Relaxed structures from a DFT study of an O vacancy near the interface of orthorhombic HfO2(100) on amorphous SiO2

They can include metastable forms and reference structures, such as a clean host or a free molecule. Learned potentials proposed many of the starting structures, and made any amorphous part.

A reaction's end (H2Hf50O173Si37), relaxed in r2SCAN:
262
Lattice="11.2608 0 0 0.0512 11.2991 0 0 0 25.829" pbc="T T T"
O 9.622 7.981 0.019
O 11.145 10.227 0.033
O 6.684 1.082 0.131
O 2.85 6.022 0.174
O 4.907 7.648 0.23
O 9.251 1.905 0.304
O 0.317 6.764 0.339
O 7.212 8.843 0.286
O 4.834 4.146 0.428
O 2.428 10.924 0.399
Hf 2.386 1.842 0.954
Hf 9.056 4.115 0.954
Hf 1.07 4.958 0.961
Hf 3.525 9.303 1.11
Hf 11.236 8.582 1.192
Hf 4.596 5.879 1.296
Hf 6.787 10.699 1.254
Hf 10.408 0.609 1.436
Hf 5.857 2.792 1.352
Hf 8.179 7.381 1.416
O 8.739 10.695 1.747
O 4.207 1.591 1.79
O 10.848 3.684 1.845
O 6.534 6.179 1.881
O 1.834 8.416 1.905
O 7.654 3.316 2.416
O 1.999 3.392 2.44
O 5.313 10.045 2.409
O 0.934 1.085 2.457
O 8.842 5.583 2.583
O 9.884 7.895 2.562
O 6.45 1.013 2.707
O 3.201 5.561 2.671
O 4.137 7.872 2.659
O 10.981 10.187 2.673
O 5.275 3.978 3.046
O 0.707 6.094 2.961
O 7.471 8.601 3.018
O 3.008 10.659 3.026
O 9.751 1.611 3.115
Hf 4.589 0.51 3.607
Hf 0.248 2.835 3.612
Hf 7.016 5.089 3.646
Hf 2.401 7.29 3.626
Hf 9.226 9.648 3.715
Hf 7.901 1.802 4.005
Hf 3.4 4.052 4.02
Hf 10.252 6.271 4.024
Hf 5.62 8.546 3.971
Hf 1.249 10.825 3.978
O 3.452 1.95 4.456
O 10.278 4.204 4.521
O 5.786 6.479 4.497
O 1.228 8.737 4.509
O 8.031 11.038 4.509
O 0.486 1.278 5.026
O 7.245 3.545 5.049
O 5.02 10.303 5.021
O 2.721 5.8 5.129
O 9.507 8.064 5.059
O 1.645 3.533 5.221
O 8.419 5.787 5.218
O 10.656 10.324 5.242
O 6.112 1.284 5.271
O 3.909 8.038 5.254
O 9.1 2.004 5.74
O 4.619 4.237 5.737
O 0.149 6.495 5.74
O 6.889 8.763 5.703
O 2.426 11.03 5.727
Hf 2.271 1.788 6.27
Hf 9.051 4.052 6.282
Hf 4.546 6.315 6.285
Hf 0.046 8.589 6.268
Hf 6.798 10.84 6.257
Hf 10.31 0.617 6.587
Hf 5.808 2.856 6.633
Hf 8.065 7.376 6.606
Hf 3.605 9.624 6.611
Hf 1.346 5.112 6.663
O 6.388 6.152 7.14
O 1.892 8.475 7.124
O 8.627 10.759 7.121
O 4.08 1.72 7.169
O 10.873 3.96 7.174
O 0.819 1.127 7.612
O 9.852 7.896 7.643
O 5.367 10.179 7.645
O 7.588 3.393 7.692
O 3.139 5.623 7.702
O 10.983 10.168 7.806
O 6.447 1.125 7.867
O 1.964 3.374 7.917
O 8.729 5.625 7.857
O 4.247 7.921 7.853
O 9.72 1.726 8.345
O 7.485 8.489 8.332
O 5.254 3.893 8.446
O 0.751 6.21 8.377
O 3.022 10.757 8.373
Hf 4.692 0.616 8.927
Hf 0.16 2.876 8.931
Hf 6.931 5.141 8.932
Hf 2.473 7.41 8.879
Hf 9.159 9.701 8.862
Hf 7.865 1.827 9.221
Hf 10.15 6.367 9.203
Hf 1.17 10.83 9.16
Hf 3.404 4.031 9.325
Hf 5.672 8.662 9.275
O 1.181 8.77 9.64
O 5.702 6.557 9.684
O 7.993 11.114 9.764
O 3.492 1.949 9.924
O 10.251 4.268 9.883
O 0.565 1.267 10.165
O 9.547 8.134 10.218
O 5.067 10.408 10.247
O 2.743 5.825 10.251
O 8.371 5.907 10.437
O 10.579 10.419 10.363
O 7.435 3.544 10.458
O 3.855 8.154 10.505
O 6.104 1.442 10.559
H 9.249 1.902 10.607
O 1.633 3.559 10.611
O 4.677 4.29 11.027
O 11.269 6.565 11.009
O 6.94 8.896 10.956
O 2.239 10.857 11.107
Hf 4.477 6.39 11.42
Hf 0.099 8.682 11.406
Hf 2.209 1.597 11.495
Hf 9.047 4.222 11.62
Hf 6.695 10.93 11.585
Hf 10.065 0.555 11.803
Hf 1.281 5.314 11.844
Hf 8.207 7.537 11.821
Hf 5.899 3.038 12.106
O 6.379 6.358 12.176
Hf 3.35 9.491 12.247
O 1.799 8.248 12.26
O 8.454 11.136 12.432
H 9.293 2.334 12.538
O 10.923 4.038 12.477
O 0.442 1.499 12.713
O 3.059 5.839 12.829
O 3.535 1.087 12.906
O 9.873 8.183 12.864
O 10.971 10.321 12.943
O 8.793 5.792 13.008
O 5.168 10.378 13.038
O 6.135 1.268 13.103
O 4.619 7.779 13.121
O 7.391 3.868 13.239
O 1.958 3.367 13.252
Si 0.35 2.935 13.43
O 7.298 8.292 13.525
O 4.59 3.463 13.599
Si 6.091 7.268 13.563
Si 4.819 0.533 13.745
O 0.845 5.898 13.773
Si 10.331 9.261 14.011
O 2.719 9.901 14.118
Si 7.777 5.191 14.166
Si 2.326 6.162 14.317
Si 3.206 3.559 14.384
O 6.465 6.076 14.642
O 0.344 8.715 14.82
O 11.074 2.799 14.897
Si 1.92 8.961 15.143
O 9.195 9.612 15.109
O 2.939 4.934 15.184
O 2.606 7.488 15.17
O 4.77 0.702 15.373
O 2.865 2.381 15.451
O 8.666 5.006 15.499
O 0.401 0.347 15.947
Si 11.066 1.823 16.184
Si 4.103 1.85 16.343
O 9.508 7.372 16.444
O 5.043 3.18 16.522
O 9.505 1.628 16.559
Si 9.207 8.963 16.613
Si 9.396 5.787 16.73
O 1.844 9.576 16.662
O 10.791 5.026 17.052
Si 0.601 10.505 17.117
O 0.586 2.647 17.335
O 7.482 3.116 17.287
O 7.783 9.169 17.412
O 10.453 9.702 17.368
Si 6.023 3.611 17.735
Si 8.677 2.199 17.819
O 3.675 1.41 17.851
Si 11.063 3.825 18.123
O 6.08 5.184 18.149
O 8.625 5.59 18.121
O 0.871 0.022 18.481
O 8.038 0.961 18.623
O 9.707 3.108 18.693
Si 7.066 8.931 18.879
O 5.554 2.767 19.03
Si 7.323 5.83 19.008
O 5.45 9.07 19.161
Si 4.243 1.869 19.321
O 0.685 4.334 19.346
O 7.304 7.402 19.294
O 1.288 6.91 19.685
Si 8.424 0.117 19.941
O 7.781 9.964 19.898
Si 0.34 10.953 19.943
O 10.053 11.286 20.039
O 4.699 0.557 20.122
O 0.536 9.371 20.061
O 3.285 2.682 20.368
O 7.463 5.089 20.43
Si 1.168 5.448 20.375
O 3.074 8.758 20.414
Si 1.543 8.246 20.57
Si 4.685 8.802 20.59
O 2.633 5.119 20.941
O 1.013 0.473 21.114
O 7.962 0.953 21.219
O 5.082 4.364 21.191
O 5.176 7.442 21.328
Si 3.57 3.916 21.421
Si 4.691 0.197 21.705
Si 6.574 4.642 21.699
O 0.17 5.533 21.651
O 5.088 9.93 21.688
O 1.061 7.949 22.095
O 7.227 3.297 22.286
O 3.269 0.44 22.37
Si 7.235 1.7 22.413
Si 1.697 0.678 22.546
O 5.741 1.102 22.534
O 6.47 5.788 22.841
Si 0.434 6.629 22.822
Si 5.435 7.037 22.88
O 3.39 3.678 23.022
O 1.4 2.155 23.14
O 4.05 6.709 23.632
O 10.332 6.772 23.671
O 6.143 8.235 23.736
O 1.228 10.897 23.65
O 8.091 1.406 23.762
O 1.587 6.209 23.857
Si 2.52 2.859 24.123
Si 2.792 6.964 24.655
O 3.313 1.743 24.959
O 2.613 8.489 25.161
Si 5.841 8.684 25.24
Si 1.132 11.07 25.237
Si 7.889 1.924 25.254
Si 10.123 6.434 25.259
O 1.868 3.582 25.483
O 10.617 4.782 25.506
O 7.396 3.424 25.61
O 5.17 10.109 25.625
O 0.571 1.239 25.759
O 8.577 5.887 25.808

A reaction's end (H2Hf50O173Si37), relaxed in r2SCAN:
262
Lattice="11.2608 0 0 0.0512 11.2991 0 0 0 25.829" pbc="T T T"
O 9.628 8.001 0.022
O 11.153 10.246 0.04
O 6.694 1.093 0.135
O 2.855 6.035 0.195
O 4.916 7.658 0.232
O 9.26 1.918 0.303
O 7.218 8.858 0.279
O 4.844 4.158 0.43
O 0.316 6.779 0.35
O 2.438 10.939 0.406
Hf 2.398 1.86 0.951
Hf 9.06 4.131 0.955
Hf 1.072 4.967 0.954
Hf 3.534 9.314 1.107
Hf 11.241 8.6 1.197
Hf 4.608 5.889 1.302
Hf 6.796 10.709 1.256
Hf 10.416 0.63 1.442
Hf 5.869 2.805 1.355
Hf 8.185 7.401 1.417
O 4.217 1.606 1.788
O 10.851 3.697 1.846
O 8.747 10.714 1.751
O 6.545 6.199 1.882
O 1.839 8.435 1.907
O 7.664 3.334 2.421
O 2.008 3.415 2.43
O 5.314 10.067 2.408
O 0.943 1.107 2.463
O 8.852 5.602 2.581
O 9.887 7.917 2.567
O 6.462 1.029 2.716
O 3.221 5.584 2.687
O 4.141 7.897 2.659
O 10.988 10.208 2.682
O 5.286 3.994 3.044
O 0.717 6.111 2.964
O 7.474 8.634 3.012
O 3.012 10.679 3.038
O 9.759 1.628 3.125
Hf 4.594 0.528 3.609
Hf 0.257 2.854 3.614
Hf 7.024 5.111 3.647
Hf 2.406 7.31 3.624
Hf 9.233 9.673 3.72
Hf 7.911 1.822 4.015
Hf 3.41 4.069 4.022
Hf 10.259 6.292 4.021
Hf 5.624 8.571 3.971
Hf 1.254 10.849 3.987
O 3.455 1.966 4.456
O 10.283 4.224 4.522
O 5.787 6.504 4.485
O 1.232 8.757 4.513
O 8.047 11.063 4.526
O 0.491 1.301 5.037
O 5.028 10.327 5.024
O 7.258 3.568 5.057
O 2.72 5.819 5.13
O 9.517 8.09 5.059
O 1.652 3.552 5.214
O 8.422 5.817 5.207
O 6.128 1.306 5.284
O 3.912 8.06 5.254
O 10.661 10.352 5.26
O 4.634 4.256 5.728
O 0.145 6.515 5.744
O 6.902 8.796 5.699
O 2.427 11.05 5.737
O 9.103 2.022 5.768
Hf 2.272 1.809 6.271
Hf 9.062 4.082 6.284
Hf 4.543 6.333 6.276
Hf 0.055 8.613 6.272
Hf 6.812 10.866 6.269
Hf 10.31 0.638 6.616
Hf 5.828 2.878 6.641
Hf 8.079 7.411 6.595
Hf 3.612 9.646 6.613
Hf 1.346 5.127 6.658
O 6.388 6.206 7.113
O 1.896 8.501 7.133
O 4.099 1.728 7.154
O 10.882 3.955 7.173
O 8.632 10.776 7.156
O 0.824 1.145 7.627
O 9.856 7.938 7.649
O 5.377 10.201 7.639
O 7.604 3.426 7.707
O 3.138 5.645 7.695
O 8.742 5.664 7.826
O 10.993 10.187 7.825
O 6.479 1.16 7.904
O 1.975 3.387 7.901
O 4.249 7.943 7.854
O 7.49 8.511 8.344
O 9.724 1.724 8.426
O 5.236 3.939 8.414
O 0.755 6.236 8.364
O 3.035 10.764 8.385
Hf 4.7 0.645 8.901
Hf 0.182 2.877 8.94
Hf 6.921 5.192 8.897
Hf 2.478 7.42 8.881
Hf 9.179 9.721 8.89
Hf 10.158 6.396 9.183
Hf 1.182 10.817 9.183
Hf 7.881 1.911 9.306
Hf 3.406 4.053 9.312
Hf 5.676 8.655 9.268
O 5.667 6.564 9.681
O 1.198 8.763 9.668
O 10.26 4.312 9.829
O 3.483 1.965 9.88
O 8.057 11.178 9.855
O 0.563 1.246 10.184
O 2.713 5.831 10.249
O 9.54 8.134 10.228
O 5.129 10.43 10.226
O 7.254 3.696 10.401
O 8.373 5.934 10.395
O 10.605 10.367 10.379
O 3.862 8.168 10.528
O 6.08 1.464 10.551
O 1.603 3.547 10.584
O 4.607 4.272 11.047
O 11.249 6.545 11.017
O 6.955 8.912 10.96
O 9.051 2.153 11.099
O 2.295 10.865 11.128
Hf 4.446 6.379 11.43
Hf 0.078 8.662 11.428
Hf 2.254 1.602 11.488
Hf 9.001 4.234 11.498
Hf 6.684 10.941 11.517
Hf 10.119 0.588 11.803
Hf 1.229 5.26 11.841
Hf 8.205 7.525 11.834
Hf 5.895 3.041 12.089
O 6.363 6.336 12.152
O 1.783 8.254 12.292
Hf 3.341 9.465 12.28
H 8.507 10.85 12.279
O 10.837 3.914 12.49
O 0.524 1.463 12.694
O 3 5.832 12.809
O 3.655 1.155 12.857
O 9.863 8.142 12.895
O 10.917 10.282 12.936
O 8.78 5.776 12.97
O 5.186 10.371 13.01
O 6.255 1.215 13.061
O 1.97 3.355 13.219
O 7.459 3.795 13.199
O 4.611 7.732 13.152
Si 0.363 2.877 13.445
H 9.467 1.182 13.451
O 7.281 8.251 13.536
O 4.632 3.483 13.615
Si 6.09 7.208 13.566
Si 4.902 0.538 13.716
O 0.796 5.842 13.768
Si 10.315 9.241 14.03
Si 7.815 5.132 14.136
O 2.73 9.894 14.148
Si 2.278 6.132 14.306
Si 3.22 3.548 14.362
O 6.484 5.993 14.611
O 0.338 8.715 14.834
O 11.198 2.79 14.946
O 9.179 9.587 15.127
O 2.919 4.913 15.165
O 2.57 7.456 15.155
Si 1.915 8.942 15.155
O 4.84 0.722 15.339
O 2.894 2.354 15.416
O 8.706 4.976 15.471
O 0.417 0.313 15.983
Si 11.084 1.791 16.205
Si 4.138 1.849 16.315
O 9.527 7.344 16.433
O 5.044 3.2 16.506
O 9.514 1.624 16.556
Si 9.215 8.931 16.627
Si 9.412 5.758 16.716
O 1.853 9.53 16.681
O 10.797 4.988 17.061
Si 0.615 10.465 17.142
O 7.483 3.121 17.254
O 0.58 2.597 17.392
O 7.793 9.132 17.43
O 10.463 9.665 17.384
Si 6.031 3.624 17.716
O 3.716 1.394 17.822
Si 8.665 2.192 17.802
Si 11.05 3.792 18.143
O 6.087 5.194 18.14
O 8.624 5.59 18.103
O 0.964 11.258 18.511
O 7.999 0.963 18.604
O 9.678 3.096 18.7
Si 7.067 8.915 18.894
O 5.568 2.777 19.012
Si 7.334 5.824 19.006
O 5.447 9.048 19.159
Si 4.264 1.869 19.297
O 7.316 7.391 19.329
O 0.651 4.314 19.375
O 1.24 6.901 19.693
Si 8.406 0.128 19.921
O 7.762 9.973 19.902
O 9.986 0 19.972
Si 0.322 10.939 19.958
O 4.729 0.566 20.109
O 0.487 9.358 20.131
O 3.294 2.685 20.333
O 7.471 5.064 20.42
Si 1.146 5.438 20.385
O 3.05 8.742 20.37
Si 1.524 8.233 20.577
Si 4.658 8.788 20.577
O 2.623 5.117 20.924
O 0.959 0.48 21.136
O 7.977 0.966 21.21
O 5.075 4.382 21.169
O 5.146 7.436 21.331
Si 3.567 3.916 21.394
Si 4.684 0.197 21.689
Si 6.568 4.639 21.687
O 0.171 5.518 21.68
O 5.036 9.921 21.677
O 1.104 7.922 22.116
O 3.256 0.481 22.328
O 7.192 3.288 22.288
Si 7.233 1.691 22.41
Si 1.685 0.692 22.545
O 5.752 1.062 22.537
O 6.471 5.792 22.824
Si 0.448 6.617 22.841
Si 5.429 7.035 22.878
O 3.39 3.669 22.996
O 1.387 2.166 23.145
O 4.054 6.698 23.646
O 10.343 6.789 23.68
O 6.138 8.238 23.73
O 1.249 10.906 23.659
O 8.095 1.415 23.761
O 1.591 6.192 23.887
Si 2.521 2.869 24.112
Si 2.798 6.964 24.668
O 3.315 1.754 24.951
O 2.62 8.494 25.163
Si 5.845 8.693 25.235
Si 1.143 11.086 25.244
Si 7.897 1.935 25.252
Si 10.127 6.451 25.265
O 1.877 3.598 25.474
O 10.62 4.796 25.506
O 7.404 3.435 25.612
O 5.175 10.118 25.622
O 0.581 1.256 25.764
O 8.582 5.906 25.81

A reaction's end (H2Hf50O173Si37), relaxed in r2SCAN:
262
Lattice="11.2608 0 0 0.0512 11.2991 0 0 0 25.829" pbc="T T T"
O 9.623 7.982 0.018
O 11.146 10.226 0.031
O 6.684 1.082 0.132
O 2.85 6.021 0.176
O 4.908 7.647 0.229
O 9.252 1.907 0.305
O 0.317 6.765 0.339
O 7.212 8.842 0.284
O 4.835 4.146 0.427
O 2.43 10.923 0.399
Hf 2.386 1.842 0.953
Hf 9.056 4.116 0.955
Hf 1.07 4.958 0.963
Hf 3.526 9.302 1.109
Hf 11.236 8.582 1.192
Hf 4.596 5.878 1.297
Hf 6.787 10.698 1.254
Hf 10.408 0.61 1.436
Hf 5.857 2.792 1.352
Hf 8.179 7.381 1.415
O 8.739 10.695 1.745
O 4.206 1.591 1.789
O 10.847 3.684 1.845
O 6.535 6.18 1.881
O 1.834 8.416 1.904
O 7.653 3.317 2.417
O 1.999 3.392 2.439
O 5.311 10.046 2.408
O 0.933 1.085 2.456
O 8.842 5.584 2.583
O 9.883 7.896 2.562
O 6.449 1.013 2.706
O 3.2 5.562 2.672
O 4.137 7.872 2.658
O 10.981 10.188 2.672
O 5.273 3.98 3.044
O 0.707 6.095 2.961
O 7.47 8.604 3.016
O 3.007 10.659 3.027
O 9.75 1.611 3.114
Hf 4.588 0.51 3.606
Hf 0.247 2.835 3.612
Hf 7.016 5.09 3.646
Hf 2.401 7.291 3.626
Hf 9.226 9.648 3.715
Hf 7.9 1.802 4.005
Hf 3.399 4.053 4.021
Hf 10.251 6.271 4.024
Hf 5.619 8.546 3.971
Hf 1.248 10.825 3.978
O 3.452 1.95 4.456
O 10.277 4.205 4.52
O 5.785 6.48 4.496
O 1.227 8.737 4.508
O 8.03 11.039 4.509
O 0.485 1.278 5.026
O 7.244 3.545 5.049
O 5.019 10.304 5.021
O 2.72 5.801 5.129
O 9.506 8.065 5.059
O 1.644 3.534 5.221
O 8.418 5.788 5.218
O 10.655 10.325 5.241
O 6.112 1.285 5.271
O 3.908 8.039 5.253
O 9.099 2.004 5.74
O 4.619 4.238 5.736
O 0.148 6.496 5.74
O 6.888 8.763 5.702
O 2.425 11.031 5.727
Hf 2.271 1.789 6.27
Hf 9.05 4.053 6.282
Hf 4.545 6.315 6.285
Hf 0.045 8.589 6.268
Hf 6.797 10.84 6.256
Hf 10.309 0.617 6.587
Hf 5.807 2.857 6.633
Hf 8.064 7.376 6.606
Hf 3.605 9.625 6.611
Hf 1.345 5.112 6.663
O 6.387 6.152 7.139
O 1.891 8.475 7.123
O 8.626 10.76 7.121
O 4.079 1.721 7.169
O 10.872 3.961 7.175
O 0.818 1.128 7.612
O 9.851 7.897 7.642
O 5.366 10.179 7.645
O 7.587 3.393 7.692
O 3.138 5.624 7.701
O 10.982 10.168 7.806
O 6.446 1.126 7.867
O 1.963 3.374 7.918
O 8.728 5.626 7.857
O 4.247 7.921 7.852
O 9.718 1.726 8.346
O 7.484 8.49 8.332
O 5.252 3.894 8.445
O 0.75 6.21 8.378
O 3.021 10.757 8.373
Hf 4.691 0.616 8.928
Hf 0.158 2.877 8.931
Hf 6.93 5.141 8.931
Hf 2.472 7.41 8.878
Hf 9.158 9.702 8.862
Hf 7.864 1.828 9.221
Hf 10.149 6.368 9.203
Hf 1.169 10.831 9.16
Hf 3.403 4.031 9.325
Hf 5.671 8.663 9.274
O 1.18 8.77 9.639
O 5.701 6.558 9.684
O 7.991 11.114 9.764
O 3.49 1.949 9.923
O 10.251 4.268 9.885
O 0.562 1.268 10.167
O 9.547 8.134 10.218
O 5.064 10.408 10.249
O 2.741 5.824 10.251
O 8.37 5.908 10.436
O 10.578 10.419 10.363
O 7.433 3.545 10.458
O 3.854 8.154 10.503
O 6.103 1.442 10.558
H 9.246 1.902 10.608
O 1.632 3.559 10.612
O 4.676 4.291 11.027
O 11.267 6.566 11.01
O 6.94 8.897 10.956
O 2.238 10.859 11.106
Hf 4.476 6.39 11.419
Hf 0.1 8.682 11.406
Hf 2.207 1.599 11.495
Hf 9.047 4.222 11.621
Hf 6.696 10.931 11.585
Hf 10.065 0.555 11.803
Hf 1.279 5.313 11.845
Hf 8.207 7.538 11.821
Hf 5.897 3.039 12.105
O 6.379 6.36 12.175
Hf 3.352 9.493 12.241
O 1.801 8.25 12.259
O 8.454 11.136 12.432
H 9.291 2.336 12.536
O 10.921 4.039 12.482
O 0.441 1.5 12.714
O 3.059 5.837 12.828
O 3.536 1.09 12.904
O 9.873 8.186 12.865
O 10.972 10.323 12.944
O 8.791 5.793 13.007
O 5.168 10.379 13.037
O 6.135 1.269 13.103
O 4.618 7.78 13.118
O 7.39 3.87 13.239
O 1.954 3.368 13.255
Si 0.347 2.934 13.435
O 7.297 8.293 13.525
O 4.588 3.466 13.599
Si 6.09 7.27 13.561
Si 4.819 0.534 13.744
O 0.846 5.901 13.773
Si 10.333 9.262 14.012
O 2.722 9.904 14.112
Si 7.775 5.193 14.165
Si 2.327 6.162 14.316
Si 3.205 3.56 14.384
O 6.463 6.078 14.641
O 0.348 8.714 14.817
O 11.067 2.789 14.9
Si 1.925 8.961 15.136
O 9.201 9.613 15.113
O 2.937 4.934 15.185
O 2.613 7.489 15.164
O 4.771 0.704 15.371
O 2.864 2.381 15.451
O 8.664 5.009 15.498
O 0.404 0.343 15.953
Si 11.062 1.816 16.19
Si 4.104 1.852 16.34
O 9.517 7.37 16.44
O 5.043 3.185 16.516
O 9.503 1.615 16.571
Si 9.216 8.961 16.615
Si 9.398 5.786 16.727
O 1.854 9.572 16.656
O 10.79 5.018 17.047
Si 0.613 10.499 17.119
O 0.581 2.64 17.341
O 7.482 3.123 17.277
O 7.793 9.165 17.417
O 10.465 9.694 17.37
Si 6.024 3.619 17.727
O 3.68 1.412 17.849
Si 8.669 2.201 17.821
Si 11.058 3.822 18.124
O 6.083 5.192 18.14
O 8.629 5.598 18.12
O 0.898 0.004 18.485
O 8.011 0.976 18.631
O 9.7 3.11 18.694
Si 7.069 8.931 18.881
O 5.555 2.778 19.025
Si 7.325 5.832 19.005
O 5.452 9.07 19.16
Si 4.249 1.874 19.318
O 0.68 4.336 19.345
O 7.305 7.403 19.302
O 1.279 6.913 19.686
Si 8.421 0.123 19.936
O 7.781 9.968 19.898
Si 0.339 10.954 19.941
O 10.001 0.001 19.991
O 4.712 0.564 20.117
O 0.522 9.372 20.082
O 3.286 2.684 20.363
O 7.462 5.084 20.423
Si 1.164 5.449 20.374
O 3.069 8.759 20.404
Si 1.539 8.247 20.573
Si 4.68 8.801 20.586
O 2.63 5.12 20.936
O 0.99 0.481 21.12
O 7.981 0.945 21.23
O 5.08 4.367 21.19
O 5.169 7.442 21.327
Si 3.567 3.917 21.417
Si 4.691 0.199 21.699
Si 6.574 4.64 21.694
O 0.169 5.532 21.653
O 5.078 9.931 21.684
O 1.071 7.943 22.101
O 7.225 3.293 22.278
O 3.264 0.45 22.352
Si 7.239 1.696 22.413
Si 1.692 0.682 22.544
O 5.745 1.096 22.532
O 6.473 5.789 22.834
Si 0.437 6.625 22.825
Si 5.434 7.035 22.877
O 3.386 3.677 23.018
O 1.395 2.157 23.142
O 4.052 6.702 23.633
O 1.234 10.898 23.649
O 10.334 6.771 23.672
O 6.141 8.234 23.733
O 8.091 1.409 23.764
O 1.588 6.202 23.86
Si 2.518 2.86 24.122
Si 2.794 6.96 24.656
O 3.311 1.743 24.956
O 2.616 8.487 25.159
Si 5.84 8.682 25.238
Si 1.134 11.07 25.236
Si 7.889 1.925 25.256
Si 10.124 6.434 25.259
O 1.868 3.583 25.483
O 10.618 4.782 25.507
O 7.395 3.425 25.612
O 5.17 10.108 25.624
O 0.571 1.239 25.758
O 8.578 5.888 25.808
